VMo2NbSe8 (vanadium molybdenum niobium selenide) in P-6m2, hexagonal, Cl(Se) defect (site 4 of 4), 1 in 24 | MACE-MPA-0 (machine-learned potential) (remark: doubtful: it includes the strain energy of another functional's geometry) | substitution energy E_sub -0.86 eV
SrPt2Si (strontium platinum silicide) in P3212, trigonal, La(Sr) defect, 1 in 9 | mBEEF (remark: doubtful: it includes the strain energy of another functional's geometry) | substitution energy E_sub -0.79 eV
barium aluminate (BaAl2O4) in P6322, hexagonal, As(O) defect (5-fold site), 1 in 24 | PBEsol | substitution energy E_sub 7.06 eV
Ba2TiRuO6 (barium titanium ruthenium oxide) in Cmmm, orthorhombic, K(Ba) defect, 1 in 6 | r2SCAN | substitution energy E_sub 3.28 eV
ScRhAu2 intermetallic in P4/mmm, tetragonal, W(Sc) defect, 1 in 8 | TM (remark: doubtful: it includes the strain energy of another functional's geometry) | substitution energy E_sub 4.73 eV
HfZr7N8 (hafnium zirconium nitride) in C2/m, monoclinic, Se(N) defect (site 4 of 4), 1 in 24 | r2SCAN+SOC (remark: doubtful: it includes the strain energy of another functional's geometry) | substitution energy E_sub 4.03 eV
Ca2Ni12P7 in P-6, Te substituting for P (9-fold site), 1 in 14 | HSE06 | substitution energy E_sub 1.38 eV
HfRhGe in P31m, Zn substituting for Ge (next to 3 Hf and 6 Rh), 1 in 9 | AM05 (remark: doubtful: it includes the strain energy of another functional's geometry) | substitution energy E_sub 0.52 eV
RbScTl2Cl6 (rubidium scandium thallium chloride) in R3, rhombohedral, Co(Tl) defect (site 1 of 2), 1 in 6 | PBEsol | substitution energy E_sub 2.96 eV
HfRuCoAl intermetallic in F-43m, cubic, Zn(Al) defect, 1 in 8 | r2SCAN | substitution energy E_sub 1.53 eV
Y2PdGa intermetallic in P21/m, monoclinic, Cu(Pd) defect, 1 in 8 | HSE06 | substitution energy E_sub 1.54 eV
CaIrO3 in Cmcm, Se substituting for O (4-fold site), 1 in 18 | mBEEF (remark: doubtful: it includes the strain energy of another functional's geometry) | substitution energy E_sub 4.86 eV
TaMoS3Te in P2/m, monoclinic, Sb(Mo) defect, 1 in 4 | rMS-RPBEl (remark: doubtful: it includes the strain energy of another functional's geometry) | substitution energy E_sub 3.66 eV
ScAl2Si in P4/mmm, Ge substituting for Al, 1 in 16 | MACE-MPA-0 (machine-learned potential) | substitution energy E_sub 0.23 eV
La3Ga3Al8 in Immm, Hg substituting for Ga (10-fold site), 1 in 9 | LDA (remark: doubtful: it includes the strain energy of another functional's geometry) | substitution energy E_sub -0.13 eV
BPSe4 in P222, orthorhombic, S(Se) defect (site 1 of 2), 1 in 32 | r2SCAN+D3(BJ) (remark: doubtful: the cell isn't fully relaxed) | substitution energy E_sub -0.46 eV
MgLa3Bi5 in P63/mcm, Pb substituting for Bi (8-fold site), 1 in 20 | HSE06 | substitution energy E_sub 0.39 eV
silver indium telluride (AgInTe2) in Pna21, orthorhombic, Cd(In) defect, 1 in 8 | PET-OMat-S (machine-learned potential) | substitution energy E_sub 0.23 eV
InGaAl2P4 (indium gallium aluminum phosphide) in Amm2, orthorhombic, Pb(In) defect, 1 in 4 | PET-OMat-S (machine-learned potential) | substitution energy E_sub 1.35 eV
La2Ir3AgSb4 (lanthanum iridium silver antimonide) in C222, orthorhombic, Ga(Sb) defect (site 3 of 3), 1 in 12 | PBEsol | substitution energy E_sub 0.27 eV
Si4C in I41/amd, tetragonal, Ge(Si) defect (next to 2 C), 1 in 40 | HSE06 | substitution energy E_sub 0.43 eV
AlN in F-43m, Au substituting for Al, 1 in 16 | MS-B86bl | substitution energy E_sub 7.71 eV
MoSn3S4Te4 in Cm, monoclinic, Se(Te) defect (4-fold site), 1 in 8 | LDA | substitution energy E_sub -0.38 eV
SrLaTi2O6 (strontium lanthanum titanium oxide) in Pmn21, orthorhombic, N(O) defect (site 3 of 4), 1 in 24 | HSE06 (remark: doubtful: it includes the strain energy of another functional's geometry) | substitution energy E_sub 2.52 eV